Relaxed structures from a DFT study of Re on Ir's site at the 1/2⟨110⟩ 60° dislocation in Ir (Fm-3m)

They can include metastable forms and reference structures, such as a clean host or a free molecule. Learned potentials proposed many of the starting structures, and made any amorphous part.

The defect in the dipole's cell (Ir629Re), relaxed in PBEsol with the first 417 atoms held:
630
Lattice="41.2196 0 -0.6772 1.2199 26.5685 0.7014 0 0 8.1259" pbc="T T T"
Ir 34.02 0.874 -0.262
Ir 29.19 1.041 -0.292
Ir 24.336 1.26 -0.314
Ir 38.848 0.854 -0.192
Ir 35.643 3.057 -0.193
Ir 30.854 3.17 -0.224
Ir 26.027 3.374 -0.24
Ir 32.51 5.323 -0.163
Ir 27.737 5.492 -0.171
Ir 22.82 5.698 -0.175
Ir 40.429 3.069 -0.131
Ir 37.247 5.254 -0.142
Ir 24.94 7.872 -0.109
Ir 20.484 8.04 -0.073
Ir 26.536 10.019 -0.053
Ir 16.011 7.983 0.024
Ir 21.998 10.23 -0.01
Ir 23.564 12.403 0.025
Ir 17.475 10.246 0.074
Ir 19.005 12.484 0.07
Ir 15.953 14.682 0.139
Ir 20.551 14.695 0.09
Ir 22.118 16.889 0.12
Ir 12.946 10.178 0.213
Ir 14.444 12.432 0.158
Ir 11.351 14.57 0.23
Ir 23.715 19.074 0.159
Ir 25.382 21.24 0.206
Ir 11.497 7.925 0.259
Ir 9.859 12.287 0.304
Ir 27.056 23.379 0.269
Ir 28.732 25.497 0.338
Ir 23.893 25.694 0.313
Ir 8.376 9.992 0.387
Ir 5.27 12.09 0.448
Ir 6.76 14.384 0.36
Ir 2.274 7.549 0.544
Ir 6.922 7.704 0.468
Ir 3.773 9.811 0.503
Ir 2.463 0.949 0.604
Ir 3.997 3.19 0.607
Ir 0.762 5.301 0.563
Ir 5.506 5.436 0.586
Ir 7.292 1.122 0.678
Ir 8.803 3.365 0.669
Ir 10.305 5.602 0.677
Ir 12.145 1.304 0.775
Ir 17.028 1.386 0.948
Ir 13.699 3.519 0.879
Ir 21.9 1.357 1.022
Ir 18.641 3.585 1.041
Ir 36.431 0.846 1.119
Ir 31.609 0.943 1.074
Ir 26.766 1.15 1.052
Ir 33.252 3.097 1.143
Ir 28.447 3.265 1.122
Ir 23.597 3.489 1.104
Ir 15.245 5.711 1.092
Ir 38.034 3.048 1.187
Ir 34.88 5.274 1.2
Ir 39.614 5.263 1.228
Ir 30.131 5.398 1.186
Ir 25.317 5.599 1.183
Ir 20.22 5.746 1.175
Ir 27.206 7.746 1.238
Ir 18.258 8.008 1.315
Ir 22.705 7.995 1.259
Ir 24.265 10.141 1.319
Ir 2.131 25.277 1.271
Ir 19.733 10.259 1.379
Ir 21.284 12.469 1.398
Ir 22.851 14.649 1.43
Ir 5.482 23.209 1.39
Ir 6.988 25.452 1.382
Ir 13.752 7.978 1.495
Ir 15.216 10.219 1.49
Ir 16.726 12.467 1.462
Ir 13.652 14.636 1.533
Ir 18.251 14.704 1.465
Ir 24.428 16.827 1.468
Ir 15.171 16.891 1.512
Ir 19.802 16.921 1.481
Ir 12.038 19.034 1.535
Ir 16.707 19.131 1.51
Ir 21.382 19.122 1.511
Ir 8.789 21.141 1.481
Ir 13.537 21.285 1.504
Ir 18.272 21.353 1.531
Ir 10.291 23.387 1.456
Ir 15.081 23.522 1.514
Ir 11.82 25.629 1.454
Ir 12.154 12.372 1.579
Ir 9.054 14.484 1.645
Ir 10.546 16.768 1.584
Ir 7.398 18.868 1.626
Ir 23.007 21.306 1.554
Ir 24.653 23.467 1.613
Ir 19.867 23.557 1.579
Ir 16.652 25.742 1.564
Ir 21.483 25.749 1.647
Ir 9.222 7.81 1.74
Ir 10.664 10.097 1.656
Ir 7.565 12.187 1.735
Ir 5.95 16.577 1.71
Ir 26.309 25.604 1.682
Ir 6.079 9.893 1.807
Ir 0.049 0.886 1.904
Ir 1.602 3.119 1.934
Ir 3.131 5.362 1.928
Ir 4.603 7.618 1.871
Ir 4.875 1.031 1.997
Ir 6.399 3.274 1.99
Ir 7.892 5.521 1.958
Ir 9.719 1.218 2.072
Ir 11.224 3.461 2.081
Ir 14.583 1.353 2.225
Ir 19.468 1.397 2.347
Ir 16.165 3.555 2.34
Ir 12.782 5.647 2.277
Ir 34.02 0.874 2.447
Ir 29.19 1.041 2.416
Ir 24.336 1.26 2.395
Ir 21.138 3.581 2.435
Ir 38.848 0.854 2.517
Ir 35.643 3.057 2.515
Ir 30.854 3.17 2.485
Ir 26.027 3.374 2.469
Ir 32.51 5.323 2.546
Ir 27.737 5.492 2.538
Ir 17.706 5.741 2.507
Ir 22.82 5.698 2.534
Ir 40.429 3.069 2.577
Ir 37.247 5.254 2.567
Ir 24.94 7.872 2.6
Ir 20.484 8.04 2.636
Ir 16.011 7.983 2.732
Ir 26.536 10.019 2.656
Ir 21.998 10.23 2.698
Ir 23.564 12.403 2.733
Ir 4.559 25.355 2.693
Ir 17.475 10.246 2.783
Ir 19.005 12.484 2.778
Ir 15.953 14.682 2.848
Ir 20.551 14.695 2.799
Ir 17.486 16.921 2.847
Ir 22.118 16.889 2.828
Ir 6.395 21.055 2.807
Ir 11.166 21.22 2.848
Ir 7.888 23.301 2.78
Ir 12.688 23.464 2.837
Ir 9.407 25.544 2.772
Ir 12.946 10.178 2.922
Ir 14.444 12.432 2.867
Ir 11.351 14.57 2.938
Ir 12.857 16.839 2.896
Ir 9.711 18.96 2.923
Ir 14.371 19.093 2.871
Ir 19.045 19.142 2.863
Ir 23.715 19.074 2.867
Ir 25.382 21.24 2.915
Ir 15.905 21.333 2.87
Ir 20.639 21.343 2.898
Ir 17.475 23.554 2.904
Ir 14.233 25.7 2.857
Ir 11.497 7.925 2.968
Ir 9.859 12.287 3.013
Ir 8.244 16.68 2.993
Ir 27.056 23.379 2.977
Ir 22.258 23.529 2.953
Ir 28.732 25.497 3.046
Ir 23.893 25.694 3.022
Ir 19.07 25.762 2.969
Ir 8.376 9.992 3.096
Ir 6.76 14.384 3.069
Ir 6.922 7.704 3.177
Ir 3.773 9.811 3.212
Ir 5.27 12.09 3.156
Ir 2.463 0.949 3.312
Ir 3.997 3.19 3.316
Ir 0.762 5.301 3.272
Ir 5.506 5.436 3.295
Ir 2.274 7.549 3.253
Ir 7.292 1.122 3.386
Ir 8.803 3.365 3.377
Ir 10.305 5.602 3.386
Ir 12.145 1.304 3.484
Ir 13.699 3.519 3.587
Ir 17.028 1.386 3.657
Ir 21.9 1.357 3.731
Ir 18.641 3.585 3.749
Ir 36.431 0.846 3.828
Ir 31.609 0.943 3.783
Ir 26.766 1.15 3.761
Ir 28.447 3.265 3.831
Ir 23.597 3.489 3.813
Ir 15.245 5.711 3.801
Ir 38.034 3.048 3.895
Ir 33.252 3.097 3.852
Ir 34.88 5.274 3.908
Ir 39.614 5.263 3.937
Ir 30.131 5.398 3.894
Ir 25.317 5.599 3.892
Ir 20.22 5.746 3.883
Ir 27.206 7.746 3.947
Ir 18.258 8.008 4.023
Ir 22.705 7.995 3.968
Ir 24.265 10.141 4.028
Ir 2.131 25.277 3.98
Ir 19.733 10.259 4.088
Ir 21.284 12.469 4.106
Ir 22.851 14.649 4.139
Ir 5.482 23.209 4.098
Ir 6.988 25.452 4.091
Ir 13.752 7.978 4.203
Ir 15.216 10.219 4.199
Ir 16.726 12.467 4.17
Ir 13.652 14.636 4.241
Ir 18.251 14.704 4.174
Ir 24.428 16.827 4.177
Ir 15.171 16.891 4.221
Ir 19.802 16.921 4.19
Ir 12.038 19.034 4.244
Ir 16.707 19.132 4.218
Ir 21.382 19.122 4.219
Ir 8.789 21.141 4.19
Ir 13.537 21.285 4.213
Ir 18.272 21.353 4.239
Ir 10.291 23.387 4.164
Ir 15.081 23.522 4.222
Ir 11.82 25.629 4.163
Ir 12.154 12.372 4.288
Ir 10.546 16.768 4.292
Ir 7.398 18.868 4.335
Ir 23.007 21.306 4.263
Ir 24.653 23.467 4.322
Ir 19.867 23.557 4.287
Ir 16.652 25.742 4.273
Ir 9.222 7.81 4.449
Ir 10.664 10.097 4.365
Ir 7.565 12.187 4.444
Ir 9.054 14.484 4.353
Ir 5.95 16.577 4.419
Ir 26.309 25.604 4.39
Ir 21.483 25.749 4.355
Ir 6.079 9.893 4.516
Ir 0.049 0.886 4.613
Ir 1.602 3.119 4.642
Ir 3.131 5.362 4.637
Ir 4.603 7.618 4.579
Ir 4.875 1.031 4.705
Ir 6.399 3.274 4.699
Ir 7.892 5.521 4.667
Ir 9.719 1.218 4.78
Ir 11.224 3.461 4.79
Ir 14.583 1.353 4.933
Ir 16.165 3.555 5.048
Ir 12.782 5.647 4.985
Ir 29.19 1.041 5.125
Ir 24.336 1.26 5.103
Ir 19.468 1.397 5.056
Ir 21.138 3.581 5.144
Ir 34.02 0.874 5.156
Ir 38.848 0.854 5.226
Ir 35.643 3.057 5.224
Ir 30.854 3.17 5.194
Ir 26.027 3.374 5.178
Ir 27.737 5.492 5.246
Ir 17.706 5.741 5.216
Ir 22.82 5.698 5.243
Ir 40.429 3.069 5.286
Ir 32.51 5.323 5.254
Ir 37.247 5.254 5.275
Ir 24.94 7.872 5.308
Ir 20.484 8.04 5.344
Ir 16.011 7.983 5.441
Ir 26.536 10.019 5.365
Ir 21.998 10.23 5.407
Ir 23.564 12.403 5.442
Ir 4.559 25.355 5.402
Ir 17.475 10.246 5.492
Ir 19.005 12.484 5.487
Ir 20.551 14.695 5.508
Ir 22.118 16.889 5.537
Ir 6.395 21.055 5.516
Ir 7.888 23.301 5.489
Ir 12.688 23.464 5.546
Ir 9.407 25.544 5.481
Ir 12.946 10.178 5.63
Ir 14.444 12.432 5.576
Ir 11.351 14.57 5.647
Ir 15.953 14.682 5.556
Ir 12.857 16.839 5.605
Ir 17.486 16.921 5.556
Ir 9.711 18.96 5.631
Ir 14.371 19.093 5.58
Ir 19.045 19.142 5.572
Ir 23.715 19.074 5.576
Ir 11.166 21.22 5.557
Ir 25.382 21.24 5.623
Ir 15.905 21.333 5.579
Ir 20.639 21.343 5.607
Ir 17.475 23.554 5.613
Ir 14.233 25.7 5.565
Ir 11.497 7.925 5.676
Ir 9.859 12.287 5.722
Ir 8.244 16.68 5.702
Ir 27.056 23.379 5.686
Ir 22.258 23.529 5.662
Ir 23.893 25.694 5.73
Ir 19.07 25.762 5.678
Ir 8.376 9.992 5.804
Ir 6.76 14.384 5.778
Ir 28.732 25.497 5.755
Ir 6.922 7.704 5.885
Ir 3.773 9.811 5.921
Ir 5.27 12.09 5.865
Ir 2.463 0.949 6.021
Ir 3.997 3.19 6.024
Ir 0.762 5.301 5.981
Ir 5.506 5.436 6.003
Ir 2.274 7.549 5.961
Ir 7.292 1.122 6.095
Ir 8.803 3.365 6.086
Ir 10.305 5.602 6.094
Ir 12.145 1.304 6.192
Ir 13.699 3.519 6.296
Ir 17.028 1.386 6.366
Ir 21.9 1.357 6.439
Ir 36.431 0.846 6.537
Ir 31.609 0.943 6.492
Ir 26.766 1.15 6.47
Ir 28.447 3.265 6.539
Ir 23.597 3.489 6.521
Ir 18.641 3.585 6.458
Ir 15.245 5.711 6.509
Ir 38.034 3.048 6.604
Ir 33.252 3.097 6.561
Ir 34.88 5.274 6.617
Ir 39.614 5.263 6.645
Ir 30.131 5.398 6.603
Ir 25.317 5.599 6.6
Ir 20.22 5.746 6.592
Ir 27.206 7.746 6.655
Ir 18.258 8.008 6.732
Ir 22.705 7.995 6.677
Ir 24.265 10.141 6.737
Ir 2.131 25.277 6.689
Ir 19.733 10.259 6.796
Ir 21.284 12.469 6.815
Ir 22.851 14.649 6.848
Ir 5.482 23.209 6.807
Ir 6.988 25.452 6.799
Ir 13.752 7.978 6.912
Ir 15.216 10.219 6.908
Ir 16.726 12.467 6.879
Ir 18.251 14.704 6.882
Ir 24.428 16.827 6.886
Ir 15.171 16.891 6.929
Ir 19.802 16.921 6.899
Ir 16.707 19.132 6.927
Ir 21.382 19.122 6.928
Ir 8.789 21.141 6.899
Ir 13.537 21.285 6.922
Ir 18.272 21.353 6.948
Ir 10.291 23.387 6.873
Ir 15.081 23.522 6.931
Ir 11.82 25.629 6.871
Ir 12.154 12.372 6.997
Ir 13.652 14.636 6.95
Ir 10.546 16.768 7.001
Ir 7.398 18.868 7.043
Ir 12.038 19.034 6.952
Ir 23.007 21.306 6.971
Ir 24.653 23.467 7.03
Ir 19.867 23.557 6.996
Ir 16.652 25.742 6.982
Ir 10.664 10.097 7.074
Ir 9.054 14.484 7.062
Ir 5.95 16.577 7.128
Ir 26.309 25.604 7.099
Ir 21.483 25.749 7.064
Ir 9.222 7.81 7.158
Ir 6.079 9.893 7.224
Ir 7.565 12.187 7.153
Ir 0.049 0.886 7.322
Ir 3.131 5.362 7.346
Ir 4.603 7.618 7.288
Ir 4.875 1.031 7.414
Ir 1.602 3.119 7.351
Ir 6.399 3.274 7.407
Ir 7.892 5.521 7.376
Ir 9.719 1.218 7.489
Ir 11.224 3.461 7.498
Ir 14.583 1.353 7.642
Ir 12.782 5.647 7.694
Ir 19.468 1.397 7.765
Ir 16.165 3.555 7.757
Ir 21.138 3.581 7.852
Ir 17.706 5.741 7.925
Ir 4.559 25.355 8.11
Ir 6.395 21.055 8.225
Ir 7.888 23.301 8.198
Ir 9.407 25.544 8.19
Ir 12.857 16.839 8.313
Ir 17.486 16.921 8.265
Ir 9.711 18.96 8.34
Ir 14.371 19.093 8.289
Ir 19.045 19.142 8.28
Ir 11.166 21.22 8.266
Ir 15.905 21.333 8.287
Ir 20.639 21.343 8.316
Ir 12.688 23.464 8.254
Ir 17.475 23.554 8.321
Ir 14.233 25.7 8.274
Ir 8.244 16.68 8.411
Ir 22.258 23.529 8.371
Ir 19.07 25.762 8.387
Ir 34.148 7.5 -0.119
Ir 38.822 7.467 -0.115
Ir 29.503 7.642 -0.119
Ir 35.735 9.698 -0.085
Ir 40.366 9.702 -0.11
Ir 31.114 9.809 -0.073
Ir 37.291 11.907 -0.064
Ir 38.827 14.13 -0.053
Ir 40.342 16.378 -0.075
Ir 41.804 18.627 -0.056
Ir 32.687 11.972 -0.033
Ir 28.117 12.182 -0.007
Ir 34.269 14.172 0.005
Ir 29.708 14.349 0.037
Re 35.825 16.372 0.031
Ir 25.145 14.57 0.064
Ir 31.284 16.508 0.081
Ir 26.726 16.74 0.107
Ir 37.321 18.568 0.091
Ir 32.854 18.655 0.141
Ir 28.338 18.903 0.157
Ir 35.221 20.873 0.22
Ir 30.179 21.047 0.21
Ir 40.238 20.881 0.268
Ir 36.832 23.016 0.338
Ir 31.9 23.157 0.284
Ir 3.664 16.477 0.446
Ir 38.464 25.214 0.426
Ir 33.596 25.28 0.364
Ir 2.171 14.211 0.517
Ir 41.78 23.072 0.463
Ir 0.67 11.953 0.553
Ir 36.483 7.47 1.238
Ir 41.158 7.497 1.235
Ir 31.819 7.557 1.235
Ir 33.422 9.737 1.277
Ir 38.05 9.683 1.258
Ir 28.818 9.904 1.289
Ir 34.993 11.931 1.307
Ir 39.588 11.916 1.266
Ir 30.399 12.072 1.335
Ir 36.541 14.145 1.327
Ir 41.101 14.163 1.257
Ir 38.077 16.353 1.333
Ir 3.973 20.985 1.344
Ir 25.841 12.299 1.363
Ir 31.983 14.237 1.375
Ir 27.43 14.465 1.405
Ir 33.563 16.397 1.4
Ir 29.011 16.631 1.45
Ir 39.55 18.615 1.399
Ir 35.078 18.557 1.459
Ir 30.615 18.781 1.506
Ir 26.035 19 1.513
Ir 32.647 20.937 1.566
Ir 37.772 20.857 1.579
Ir 27.771 21.152 1.564
Ir 29.472 23.273 1.63
Ir 34.345 23.05 1.657
Ir 39.317 23.04 1.737
Ir 36.027 25.22 1.743
Ir 31.161 25.385 1.703
Ir 4.465 14.287 1.795
Ir 40.908 25.241 1.844
Ir 1.461 9.747 1.895
Ir 2.971 12.011 1.86
Ir 1.386 16.411 1.885
Ir 2.839 18.654 1.851
Ir 1.48 20.937 2.42
Ir 34.148 7.499 2.59
Ir 38.821 7.47 2.594
Ir 29.502 7.64 2.589
Ir 35.734 9.695 2.624
Ir 40.367 9.703 2.597
Ir 31.114 9.81 2.636
Ir 40.348 16.378 2.642
Ir 37.294 11.894 2.65
Ir 32.693 11.984 2.675
Ir 28.117 12.181 2.702
Ir 38.82 14.134 2.661
Ir 34.263 14.157 2.716
Ir 29.707 14.348 2.745
Ir 35.824 16.351 2.708
Ir 41.806 18.629 2.654
Ir 3.047 23.115 2.666
Ir 25.145 14.57 2.772
Ir 31.276 16.511 2.797
Ir 26.727 16.739 2.817
Ir 32.859 18.646 2.849
Ir 37.299 18.594 2.805
Ir 28.337 18.903 2.865
Ir 35.24 20.884 2.933
Ir 30.179 21.048 2.918
Ir 40.238 20.88 2.978
Ir 36.84 23.027 3.047
Ir 31.9 23.156 2.993
Ir 5.106 18.754 3.079
Ir 38.466 25.216 3.134
Ir 33.595 25.28 3.073
Ir 2.171 14.21 3.225
Ir 3.663 16.477 3.156
Ir 41.779 23.073 3.172
Ir 0.671 11.952 3.261
Ir 36.483 7.468 3.947
Ir 41.16 7.496 3.943
Ir 31.819 7.558 3.943
Ir 33.421 9.737 3.985
Ir 38.051 9.68 3.967
Ir 28.818 9.904 3.998
Ir 34.993 11.928 4.018
Ir 39.591 11.914 3.975
Ir 30.4 12.072 4.043
Ir 36.542 14.131 4.049
Ir 41.102 14.157 3.964
Ir 25.84 12.299 4.071
Ir 31.985 14.242 4.084
Ir 27.429 14.465 4.114
Ir 33.56 16.402 4.118
Ir 38.074 16.357 4.051
Ir 39.544 18.613 4.105
Ir 3.972 20.985 4.053
Ir 29.01 16.631 4.16
Ir 35.079 18.569 4.178
Ir 30.614 18.785 4.214
Ir 26.034 19.001 4.222
Ir 32.65 20.938 4.274
Ir 37.769 20.865 4.291
Ir 27.77 21.152 4.273
Ir 29.471 23.273 4.339
Ir 39.318 23.043 4.446
Ir 34.348 23.05 4.366
Ir 31.159 25.386 4.411
Ir 4.466 14.286 4.503
Ir 36.027 25.221 4.452
Ir 1.461 9.747 4.604
Ir 2.971 12.011 4.569
Ir 1.388 16.41 4.595
Ir 2.841 18.654 4.56
Ir 40.909 25.242 4.553
Ir 1.478 20.937 5.128
Ir 34.148 7.499 5.299
Ir 38.821 7.47 5.301
Ir 29.502 7.64 5.297
Ir 35.734 9.694 5.333
Ir 40.367 9.702 5.307
Ir 31.114 9.81 5.345
Ir 37.295 11.892 5.347
Ir 40.349 16.378 5.334
Ir 32.693 11.984 5.387
Ir 28.117 12.181 5.41
Ir 38.819 14.136 5.365
Ir 34.263 14.158 5.418
Ir 41.805 18.63 5.361
Ir 3.046 23.115 5.375
Ir 29.707 14.348 5.453
Ir 25.145 14.57 5.481
Ir 35.816 16.362 5.477
Ir 31.277 16.509 5.492
Ir 26.727 16.739 5.523
Ir 37.301 18.595 5.506
Ir 32.858 18.644 5.55
Ir 28.337 18.903 5.574
Ir 35.239 20.882 5.629
Ir 30.18 21.047 5.627
Ir 40.237 20.883 5.685
Ir 31.9 23.156 5.701
Ir 5.106 18.754 5.788
Ir 36.838 23.029 5.756
Ir 38.465 25.215 5.844
Ir 33.595 25.28 5.78
Ir 2.171 14.21 5.935
Ir 3.663 16.477 5.862
Ir 41.779 23.073 5.881
Ir 0.671 11.952 5.971
Ir 36.483 7.469 6.656
Ir 41.158 7.497 6.652
Ir 31.819 7.557 6.651
Ir 33.422 9.738 6.693
Ir 38.051 9.682 6.678
Ir 28.818 9.904 6.706
Ir 34.994 11.932 6.728
Ir 39.588 11.917 6.683
Ir 41.101 14.163 6.672
Ir 30.399 12.072 6.751
Ir 25.841 12.299 6.78
Ir 36.539 14.148 6.766
Ir 31.984 14.238 6.795
Ir 27.429 14.465 6.823
Ir 33.56 16.401 6.84
Ir 38.07 16.362 6.77
Ir 39.55 18.619 6.812
Ir 3.973 20.985 6.761
Ir 29.011 16.631 6.87
Ir 35.073 18.563 6.901
Ir 30.616 18.781 6.921
Ir 26.035 19 6.931
Ir 32.647 20.937 6.98
Ir 37.765 20.859 6.999
Ir 27.771 21.152 6.981
Ir 29.473 23.273 7.048
Ir 34.346 23.051 7.074
Ir 31.161 25.385 7.12
Ir 4.465 14.287 7.212
Ir 39.315 23.04 7.155
Ir 36.027 25.22 7.161
Ir 1.461 9.747 7.313
Ir 2.971 12.011 7.278
Ir 1.386 16.411 7.305
Ir 2.839 18.653 7.269
Ir 40.908 25.24 7.262
Ir 1.478 20.936 7.837
Ir 3.047 23.114 8.083
Ir 5.105 18.754 8.496
